When CuPt-ordered InGaP2 [R3m] is calculated with WC (remark: doubtful: it includes the strain energy of another functional's geometry), the relative total energy (P-4m2 phase taken as zero) is 8.81 meV per atom.

When ordered Mg0.5Hg0.5S [P3m1, no. 156] is calculated with DFT (LDA), the relative total energy (P-4m2 phase taken as zero) is 3.26 meV per atom.